First-principles data

r2SCAN+rVV10 gives one Ni atom on free-standing pristine monolayer 1H-WSe2, at 4% biaxial tension (where it lands, in a periodic sheet of 81 atoms) a highest filled level relative to the vacuum (on the atom's side) of -5.40 eV and a lowest empty level relative to the vacuum (on the atom's side) of -4.28 eV.

HSE06+rVV10 on r2SCAN+rVV10 geometries gives single Ta atom on suspended single-layer 1H-MoTe2 with one V_Te in the top face (where it lands from above, in a periodic sheet of 62 atoms) a highest filled level relative to the vacuum (on the atom's side) of -4.78 eV and a lowest empty level relative to the vacuum (on the atom's side) of -3.72 eV.

HSE06+rVV10 on r2SCAN+rVV10 geometries gives one W atom on free-standing single-layer 1T-PtSe2 with one Pt atom removed (where it lands from above, in a periodic sheet of 47 atoms) a highest filled level relative to the vacuum (on the atom's side) of -5.70 eV and a lowest empty level relative to the vacuum (on the atom's side) of -4.36 eV.

r2SCAN+rVV10 gives one Mo atom on a free-standing octahedral (1T) HfS2 monolayer missing one S atom from the upper face and a nearest S atom from the lower face (where it lands, in a periodic sheet of 46 atoms) a highest filled level relative to the vacuum (on the atom's side) of -5.17 eV and a lowest empty level relative to the vacuum (on the atom's side) of -4.85 eV.

r2SCAN+rVV10 gives isolated Cu atom on a suspended pristine GaS monolayer (where it lands, in a periodic sheet of 64 atoms) a highest filled level relative to the vacuum (on the atom's side) of -4.11 eV and a lowest empty level relative to the vacuum (on the atom's side) of -3.74 eV.

HSE06+rVV10 on r2SCAN+rVV10 geometries gives isolated W atom on defective free-standing ML 1T-HfS2 (one V_S, upper S sublayer) (where it lands from above, in a periodic sheet of 47 atoms) a highest filled level relative to the vacuum (on the atom's side) of -5.72 eV and a lowest empty level relative to the vacuum (on the atom's side) of -4.52 eV.

r2SCAN+rVV10 predicts that isolated Ta atom on a suspended pristine GaSe monolayer (where it lands, in a periodic sheet of 64 atoms) has a highest filled level relative to the vacuum (on the atom's side) of -4.01 eV and a lowest empty level relative to the vacuum (on the atom's side) of -3.56 eV.

HSE06+rVV10 on r2SCAN+rVV10 geometries gives one Sb atom on free-standing monolayer 1H-MoS2 with a vacancy of one Mo and all its six S neighbours (where it lands, in a periodic sheet of 74 atoms) a highest filled level relative to the vacuum (on the atom's side) of -5.88 eV and a lowest empty level relative to the vacuum (on the atom's side) of -5.39 eV.

HSE06+rVV10 on r2SCAN+rVV10 geometries gives one Pb atom on free-standing monolayer 1H-MoS2 with two S vacancies, one in each face and as close as they can be (where it lands, in a periodic sheet of 79 atoms) a highest filled level relative to the vacuum (on the atom's side) of -5.53 eV and a lowest empty level relative to the vacuum (on the atom's side) of -4.53 eV.

r2SCAN+rVV10 gives one Cu atom on free-standing pristine monolayer 1H-WSe2, at 2% biaxial tension (where it lands, in a periodic sheet of 81 atoms) a highest filled level relative to the vacuum (on the atom's side) of -4.04 eV and a lowest empty level relative to the vacuum (on the atom's side) of -3.92 eV.

r2SCAN+rVV10 gives one Bi atom on free-standing monolayer 1H-WSe2 with one Se vacancy in the upper face (where it lands from above, in a periodic sheet of 80 atoms) a highest filled level relative to the vacuum (on the atom's side) of -5.19 eV and a lowest empty level relative to the vacuum (on the atom's side) of -4.92 eV.

HSE06+rVV10 on r2SCAN+rVV10 geometries predicts that single Cs atom on suspended single-layer 1H-WSe2 with one V_Se in the top face (where it lands from above, in a periodic sheet of 80 atoms) has a highest filled level relative to the vacuum (on the atom's side) of -4.12 eV and a lowest empty level relative to the vacuum (on the atom's side) of -3.02 eV.

r2SCAN+rVV10 predicts that one Fe atom on free-standing monolayer 1H-MoS2 with two neighbouring empty S columns (where it lands, in a periodic sheet of 77 atoms) has a highest filled level relative to the vacuum (on the atom's side) of -5.50 eV and a lowest empty level relative to the vacuum (on the atom's side) of -4.99 eV.

HSE06+rVV10 on r2SCAN+rVV10 geometries predicts that one W atom on suspended single-layer 1H-MoSe2 with a vacancy cluster of one Mo plus its six nearest-neighbour Se atoms (where it lands, in a periodic sheet of 74 atoms) has a highest filled level relative to the vacuum (on the atom's side) of -5.64 eV and a lowest empty level relative to the vacuum (on the atom's side) of -4.53 eV.

HSE06+rVV10 on r2SCAN+rVV10 geometries gives a single Sr adatom on free-standing monolayer h-BN with a six-atom ring vacancy (where it lands, in a periodic sheet of 66 atoms) a highest filled level relative to the vacuum (on the atom's side) of -5.37 eV and a lowest empty level relative to the vacuum (on the atom's side) of -2.78 eV.

r2SCAN+rVV10 gives free-standing monolayer h-BN with a single B vacancy whose 3 rim atoms are replaced by O (in a periodic sheet of 71 atoms) a highest filled level relative to the vacuum of -6.14 eV and a lowest empty level relative to the vacuum of -0.83 eV.

HSE06+rVV10 on r2SCAN+rVV10 geometries gives one Li atom on free-standing monolayer 1H-MoS2 with O in place of one S of the upper face (where it lands from above, in a periodic sheet of 81 atoms) (remark: the spin state depends on the k-mesh) a highest filled level relative to the vacuum (on the atom's side) of -4.26 eV and a lowest empty level relative to the vacuum (on the atom's side) of -3.96 eV.

r2SCAN+rVV10 gives isolated Ti atom on a suspended pristine GaS monolayer (where it lands, in a periodic sheet of 64 atoms) a highest filled level relative to the vacuum (on the atom's side) of -3.91 eV and a lowest empty level relative to the vacuum (on the atom's side) of -3.48 eV.

r2SCAN+rVV10 predicts that Cu (single atom) / free-standing 1L h-BN with one V_B (where it lands, in a periodic sheet of 71 atoms) has a highest filled level relative to the vacuum (on the atom's side) of -5.79 eV and a lowest empty level relative to the vacuum (on the atom's side) of -4.34 eV.

r2SCAN+rVV10 gives isolated Pd atom on defective free-standing ML 1T-ZrS2 (one V_S, upper S sublayer) (where it lands from above, in a periodic sheet of 47 atoms) a highest filled level relative to the vacuum (on the atom's side) of -6.38 eV and a lowest empty level relative to the vacuum (on the atom's side) of -5.11 eV.

r2SCAN+rVV10 gives one palladium atom on free-standing monolayer 1H-MoTe2 with oxygen in place of one tellurium of the upper face (where it lands from above, in a periodic sheet of 63 atoms) a highest filled level relative to the vacuum (on the atom's side) of -4.99 eV and a lowest empty level relative to the vacuum (on the atom's side) of -3.90 eV.

HSE06+rVV10 on r2SCAN+rVV10 geometries gives single V adatom on a free-standing h-BN monolayer containing a divacancy (where it lands, in a periodic sheet of 70 atoms) a highest filled level relative to the vacuum (on the atom's side) of -4.88 eV and a lowest empty level relative to the vacuum (on the atom's side) of -2.25 eV.

r2SCAN+rVV10 predicts that single Re adatom on a free-standing h-BN monolayer containing a divacancy (where it lands, in a periodic sheet of 70 atoms) has a highest filled level relative to the vacuum (on the atom's side) of -4.53 eV and a lowest empty level relative to the vacuum (on the atom's side) of -3.31 eV.

r2SCAN+rVV10 gives one Pd atom on free-standing monolayer InSe with one Se vacancy in the upper face (where it lands from above, in a periodic sheet of 63 atoms) a highest filled level relative to the vacuum (on the atom's side) of -6.07 eV and a lowest empty level relative to the vacuum (on the atom's side) of -3.96 eV.

HSE06+rVV10 on r2SCAN+rVV10 geometries gives single Al atom on free-standing monolayer 1H-WS2 with a V_WS3 vacancy complex (one W and three neighbouring S, cut from the upper face) (where it lands from above, in a periodic sheet of 77 atoms) a highest filled level relative to the vacuum (on the atom's side) of -5.87 eV and a lowest empty level relative to the vacuum (on the atom's side) of -5.15 eV.

r2SCAN+rVV10 gives one Re atom on a free-standing trigonal-prismatic (1H) MoS2 monolayer lacking one S atom in the upper face and the S atom directly beneath it (where it lands, in a periodic sheet of 79 atoms) a highest filled level relative to the vacuum (on the atom's side) of -5.23 eV and a lowest empty level relative to the vacuum (on the atom's side) of -4.67 eV.

HSE06+rVV10 on r2SCAN+rVV10 geometries predicts that single Bi atom on Se-deficient freestanding monolayer GaSe, one Se atom removed from the top surface (where it lands from above, in a periodic sheet of 63 atoms) has a highest filled level relative to the vacuum (on the atom's side) of -5.98 eV and a lowest empty level relative to the vacuum (on the atom's side) of -5.14 eV.

r2SCAN+rVV10 gives single strontium adatom on suspended monolayer PtSe2 (1T polytype) without defects (where it lands, in a periodic sheet of 48 atoms) a highest filled level relative to the vacuum (on the atom's side) of -3.87 eV and a lowest empty level relative to the vacuum (on the atom's side) of -3.38 eV.

HSE06+rVV10 on r2SCAN+rVV10 geometries predicts that one Au atom on free-standing pristine monolayer 1H-MoS2, at 2% biaxial tension (where it lands, in a periodic sheet of 81 atoms) has a highest filled level relative to the vacuum (on the atom's side) of -5.22 eV and a lowest empty level relative to the vacuum (on the atom's side) of -4.68 eV.

r2SCAN+rVV10 predicts that single Ti atom on free-standing monolayer 1H-MoS2 with a V_MoS3 vacancy complex (one Mo and three neighbouring S, cut from the upper face) (where it lands from above, in a periodic sheet of 77 atoms) has a highest filled level relative to the vacuum (on the atom's side) of -5.97 eV and a lowest empty level relative to the vacuum (on the atom's side) of -5.50 eV.

r2SCAN+rVV10 gives Ag single atom on defective free-standing 1H-WSe2 monolayer with one missing W atom (where it lands from above, in a periodic sheet of 80 atoms) a highest filled level relative to the vacuum (on the atom's side) of -4.92 eV and a lowest empty level relative to the vacuum (on the atom's side) of -4.59 eV.

HSE06+rVV10 on r2SCAN+rVV10 geometries gives Ni single atom on defective free-standing 1H-MoTe2 monolayer with one missing Mo atom (where it lands, in a periodic sheet of 62 atoms) (remark: the spin state depends on the k-mesh) a highest filled level relative to the vacuum (on the atom's side) of -5.10 eV and a lowest empty level relative to the vacuum (on the atom's side) of -4.33 eV.